Sn₆AsTe₃S₂ [C2/m] was studied in optB88-vdW, where its density of states within about 0.4 eV of the Fermi level equals 0.329 states/eV per atom.
A (100) slab of LiAg₃Cl₄ [I4̄2m] (thickness t = 11.6 Å) was studied in WC, where its computed band gap equals 2.28 eV.
Within r2SCAN meta-GGA, a (101̄0) slab of scandium sesquisulfide [R3̄c] (thickness t = 3.7 Å) is found to have an ionization potential of 6.67 eV.
Pd₂NiSiGe₃ [Cm] was studied in r2SCAN meta-GGA, where its density equals 7.676 g/cm³, its mean distance to the nearest neighbour equals 2.436 Å, its lattice constant a equals 17.86 Å, its lattice constant b equals 3.828 Å, its lattice constant c equals 6.598 Å and its β of the conventional cell equals 97.02 °.
A substitutional Si impurity at the Al site in Heusler TiCu₂Al (1/8 substitution) was studied in HSE06 hybrid DFT, where its substitution energy equals 0.58 eV.
Within r2SCAN meta-GGA, a (110) slab of TaWMoSi₆ [I4mm] (thickness t = 4.5 Å) is found to have a density of states within about 0.2 eV of the Fermi level of 0.620 states/eV per atom.
A substitutional Cs impurity at the Ba site (next to 12 Ba) in Ba₃Sr [P6̄m2] (1/27 substitution) was studied in GGA-PBEsol, where its substitution energy equals 0.58 eV.
Within SG4, a substitutional Ni impurity at the Zn site in YSc₂Zn [P4/mmm] (1/8 substitution) is found to have a density of states within about 0.4 eV of the Fermi level of 1.304 states/eV per atom.
Within SevenNet-0 (machine-learned potential), MgHf₂C [R3̄m] is found to have a volume of 18.6 Å³/atom.
Within HSE06 hybrid DFT, Ag substituting for Cu (next to 3 Co and 9 Cu) in CoNi4Cu3 [P3m1] (16.7% Ag) is found to have a density of states within about 0.4 eV of the Fermi level of 0.279 states/eV per atom, a spin polarisation near the Fermi level of -16.89 % and a largest spin moment on one atom of 2.076 μB.
A neutral H interstitial in TiCu3S4 [P-43m] (32-atom cell, from the pure elements) was studied in r2SCAN meta-GGA (remark: doubtful: it includes the strain energy of another functional's geometry), where its formation energy equals 0.05 eV.
Within SevenNet-0 (machine-learned potential), Ca2Zn3 [P4/mbm] (remark: doubtful: it relaxed to a cell whose proportions differ from the given one's by over 8%) is found to have a lowest optical phonon at the zone centre (negative if imaginary) of 38.42 cm⁻¹.
The (100) surface of LaIr2Ga2 [P4/nmm] (4.3 Å film) was studied in GGA-PBEsol, where its density of states within about 0.2 eV of the Fermi level equals 0.486 states/eV per atom.
Zr₄Cu₆AlGa [Fmm2] was studied in r2SCAN meta-GGA, where its formation energy equals -0.27 eV/atom.
Within GGA-PBEsol, HfNi₂ZnAl₄ [I4/mmm] is found to have a density of states within about 0.4 eV of the Fermi level of 0.381 states/eV per atom.
Ti₃IrCo₂ [P3̄m1] was studied in GGA-PBEsol, where its density of states within about 0.4 eV of the Fermi level equals 0.985 states/eV per atom, its spin polarisation near the Fermi level equals 11.40 % and its largest spin moment on one atom equals 1.190 μB.
Within PET-OMat-S (machine-learned potential), Y₂CrCo₂Al [C2/m] (remark: doubtful: the cell and its end members may not have kept one structure) is found to have an energy of mixing from Y2Cr3Al and Y2Co3Al in the R-3m structure of 15.46 meV/atom.
The (010) surface of LaO2 [C2/m] (10.2 Å film) was studied in GGA-PBEsol, where its ionization potential equals 3.61 eV.
A (010) slab of CdSnAsSb [Cc] (thickness t = 17.9 Å) was studied in HSEsol, where its electron affinity equals 4.29 eV.
Within r2SCAN meta-GGA, a neutral Pt vacancy defect in Fe₃Pt [Pm3̄n] (32-site supercell) is found to have a density of states within about 0.4 eV of the Fermi level of 0.606 states/eV per atom, a spin polarisation near the Fermi level of -55.48 %, a net spin moment of the cell of 73.48 μB and a largest spin moment on one atom of 3.077 μB.
A (110) slab of SrLa₂ [I4/mmm] (thickness t = 7.9 Å) was studied in r2SCAN meta-GGA, where its surface energy equals 0.58 J/m2.
In the lab, undoped Zr3N4 (cubic Th3P4 type, I-43d) shows a band gap of 1.6 eV (direct; spectroscopy combined with theory, soft X-ray spectroscopy). Within HSE06 hybrid DFT, Ca substituting for Zr in c-Zr3N4 [I-43d] (1 in 12) is found to have a computed widest gap near the Fermi level of 1.667 eV and a computed gap between filled and empty levels of 0.000 eV.
ScCo6Ge4Si2 [P6/mmm] was studied in GGA-PBEsol (remark: without LO-TO splitting), where its highest zone-center phonon equals 435 cm-1.
A (100) film of Ta2WMo6 (about 12 Å thick (on the ordered crystal's own axes)) was studied in N12, where its work function equals 3.62 eV.
A neutral In-on-Al antisite in In2AlP3 [C2221] (24-atom cell, from the pure elements) was studied in PET-OMAD-S (machine-learned potential), where its formation energy equals 0.81 eV.
Within r2SCAN meta-GGA, Ca₄Ag₃Ge [R3̄m] is found to have a density of states within about 0.4 eV of the Fermi level of 0.415 states/eV per atom.
A nanosheet of 4Ha-tantalum(IV) selenide (N = 2 layers) was studied in DFT-LDA, where its density of states within about 0.2 eV of the Fermi level equals 0.830 states/eV per atom.
Within r2SCAN+D3(BJ)+SOC, Cs₂CuAuCl₂Br₄ [I4/mmm] is found to have a volume of 30.6 Å³/atom.
Within PET-MAD-S 1.6 (machine-learned potential), MgZr₂ScRu₂ [I4mm] is found to have a bulk modulus of 93 GPa.
Fr2Ag2HfSe4 [C2] was studied in HSE06 hybrid DFT, where its computed widest gap near the Fermi level equals 2.569 eV and its computed gap between filled and empty levels equals 2.569 eV.
A neutral Bi vacancy defect in Cs₂AuBi [Cmcm] (32-atom supercell, elemental reference states) was studied in PET-OMat-S (machine-learned potential), where its formation energy equals 1.81 eV.
A (100) slab of Ag₂Cu₇ [C2/m] (thickness t = 15.6 Å) was studied in r2SCAN meta-GGA, where its density of states within about 0.2 eV of the Fermi level equals 0.280 states/eV per atom.